Computed values

Q: What does DFT-r2SCAN give for the (110) surface of SrCu2O4 (I41/a) (ending in half a plane of Cu over O, from the bulk band edges)?
A: The electron affinity χ is 4.60 eV.

Q: What does DFT-HSE06 give for the (11-2) surface of Ag2CdSnSeS3 (Cm) (ending in Ag over S, from the bulk band edges)?
A: The electron affinity χ is 5.03 eV.

Task: estimate the DFT-r2SCAN result for a (110) slab of TeO2 (Ima2) (terminated by O over Te, from the bulk band edges).
Answer: electron affinity χ 3.23 eV

Task: estimate the DFT-HSE06 result for a (010) slab of SrCaCoF7 (Pnma) (terminated by F over F and SrCaCoF3, from the bulk band edges).
Answer: electron affinity χ 5.53 eV